Computed values

N incorporated on the Se sublattice paired with a Se monovacancy in 2H-tungsten diselenide (2H polytype, at the measured lattice, charge 0, C1 but nearly C3v symmetry, atom: the defect's N, with 3 W as neighbours) was studied in r²SCAN, where its on-site force constant along the stiffest axis (all other atoms fixed) equals 24.5 eV/Å², its second-largest eigenvalue of the single-atom Hessian (all other atoms frozen) equals 24.2 eV/Å² and its on-site force constant along the softest direction (all other atoms fixed) equals 8.95 eV/Å². dissociation of adsorbed Si₂Cl₆ into 2 SiCl₃* on Si-terminated Mo₃Si(110) precovered with 3.0 PF₃ nm⁻² (1.35 nm² cell) was studied in rev-vdW-DF2 (remark: this method missed its lab check on clean surfaces' barriers; the layer rearranges into a higher form than its reference, and a lower one may exist; only an estimate, as no saddle converged), where its forward activation barrier from the adsorbed reactant equals 0.61 eV. Lu incorporated on the Hf sublattice paired with an O monovacancy in m-hafnium oxide (charge +1, on the O site with 3 Hf at 2.04 to 2.14 Å, atom: Lu with 6 O at 2.13 to 2.27 Å, part of the defect) was studied in HSE06 ΔSCF on r2SCAN geometries (remark: such values missed their lab check, which had only other elements), where its Lu 4d core-level binding energy shift relative to substitutional Lu on the Hf site in charge state -1 equals 0.92 eV. CoFe (space group Pm-3m) (in tension along [110], other stresses relaxed) was studied in r²SCAN (remark: not checked against measurements; in PBEsol an instability sets in before the peak), where its critical engineering strain εc at peak tensile stress equals 22.5 %. Within r2SCAN on HSE06 geometries, Cl incorporated on the O sublattice paired with Y incorporated on the Zr sublattice in baddeleyite (zirconia) (charge -1, spin 1/2, on the O site with 3 Zr at a mean 2.09 Å, about C1 symmetry, nucleus: Zr with 7 O at 2.06 to 2.29 Å, 5.56 Å from the atom with the most spin) (remark: hardly checked against measurements for such a metal; much of the isotropic part may be the PAW potential's error; the isotropic part is numerically unsure by about 3 MHz; the orbital term is left out, and may be large; the isotropic part lacks core polarization; in a test radical the isotropic part was over 25% off the all-electron value) is found to have a ⁹¹Zr isotropic hyperfine coupling constant of -4.64 MHz. Within harmonic transition-state theory on rev-vdW-DF2, the Si₂H₆* → SiH₃SiH₂* + H* step on ruthenium(101̄5) carrying 2.4 preadsorbed N,N'-dimethylacetamidinate (Me-amd) ligands per nm² (1.69 nm² cell, Me-amd: N,N'-dimethylacetamidinate) (remark: this method missed its lab check on clean surfaces' barriers; an adsorbate has partly split; an adsorbed state may be short-lived) is found to have a 300 °C reverse rate constant per site at unit coverages, log10(k/s⁻¹) of 8.4. Within r2SCAN+rVV10//rev-vdW-DF2, the reaction SiH3Cl* → SiH3* + Cl* on Si-terminated C54-TiSi2(111) precovered with 10.3 CH3 per nm² (1.36 nm² cell) (remark: the same calculation in rev-vdW-DF2 missed its lab check on clean surfaces' barriers; the surface itself rearranges; the layer rearranges into a lower form than its reference; the layer has a lower arrangement that the search missed; counts from the reactant's rearranged layer; the top may be too high, as its layer is in a higher form than the reactant's; may include a further rebuilding of the surface; the barrier may be too low, as DFT didn't follow the whole path) is found to have a forward activation barrier from the adsorbed reactant of 2.41 eV. Within HISS, Ga vacancy near the pseudomorphic Al₀.₂₅Ga₀.₇₅N/GaN(0001) interface (1.6 Å into the Al0.25Ga0.75N from interface 1, the Ga face, (0001), of GaN against Al0.25Ga0.75N, at a site bonded to 4 N, Fermi level at the VBM of GaN, against α-Ga) (remark: one site in one model; the defect moves or rebonds away from this site; a hybrid's energy for a metal is a doubtful reference; not checked against measurements) is found to have a formation energy (q = +4) of 4.35 eV, a formation energy (q = +3) of 4.78 eV and a formation energy (q = +2) of 6.12 eV. the gas-phase dissociative ionization e⁻ + ReO(NMe2) → ReO + NMe2⁺ (rearranged) + 2 e⁻ was studied in r2SCAN-D4//ωB97X-D3(BJ) (remark: not checked against measurements; a ground state's spin is unsure; lacks the spin-orbit correction), where its minimum energy thermochemically required for the reaction at 0 K equals 10.01 eV. An O atom (in O3Ru; bonded to Ru, and to 2 Si of the surface) of reacted RuO4 (split into O2Ru (on Ge and Si), O (on Si) and O (on Ge and Si)) on dimer-reconstructed Si₀.₅Ge₀.₅(100) bearing OH on Si and H on Ge in all dimers, in an alternating left-right pattern along the row (coverage 0.82 per nm²) was studied in r2SCAN+rVV10 (remark: one random arrangement of the alloy; other products may be lower), where its length of the O–Ru bond equals 2.22 Å, its shortest O–Si_surf bond distance equals 1.69 Å, its d_max(O–Si) to the surface equals 1.71 Å and its perpendicular height above the outermost heavy atom of the adsorbate-free substrate equals -1.5 Å. the gas-phase formation of Al(CH₃)₂Br and CH₄ from Al(CH₃)₃ and HBr by protonolysis was studied in CCSD(T)//ωB97X-D3(BJ), where its enthalpy of reaction at 298 K equals -174.1 kJ mol⁻¹. Within rev-vdW-DF2, substitutional I on the Si site 2.3 Å below the Mo/Si-terminated (110) surface of tetragonal MoSi₂ is found to have an I height above the topmost atoms of the clean surface of -2.16 Å, a distance of I from the ideal lattice position of 0.11 Å, a distance between I and the closest Mo atom of 2.56 Å, a distance between I and the closest Si atom of 2.75 Å, a Bader net atomic charge Q(I) of -0.29 e and a maximum host-atom displacement of 0.48 Å. Al(C₂H₅)Cl₂* → Al(C₂H₅)Cl* + Cl* on the Al-terminated D0₂₃ ZrAl₃(110) surface was studied in optB88-vdW//rev-vdW-DF2 (remark: the same calculation in rev-vdW-DF2 missed its lab check), where its forward activation barrier from the adsorbed reactant equals 0.13 eV and its TS energy vs. gas-phase reactant equals -1.88 eV. polar orthorhombic HfO₂ (space group Pca2_1) with 6.25% of the cations replaced by Sc and 6.25% by V (stress-free, one quasi-random Hf28Sc2V2O64 cell, uniform polarization reversal with oxygen crossing the cation planes, through Pbcm) was studied in r2SCAN+rVV10 (remark: this method missed its lab check; real films switch at far lower fields), where its intrinsic coercive field from the maximum slope of the switching path, forward equals 14.2 MV/cm and its intrinsic coercive field from the maximum slope of the switching path, backward equals 12.0 MV/cm. La incorporated on the Si sublattice in silicon carbodiimide nitride (space group Aea2, no. 41) (with the pure elements as reservoirs) was studied in rev-vdW-DF2 with HSE06 band edges (remark: not converged with the cell's size; not checked against measurements), where its formation energy with the Fermi level at midgap equals 0.05 eV and its q minimizing the formation energy E_f(q) at EF = Eg/2 above the VBM equals -1 e. Within ωB97X-D3(BJ), gaseous SbCl3(py) (name: trichloro(pyridine)antimony) is found to have a largest ∠Cl–Sb–N of 170 deg.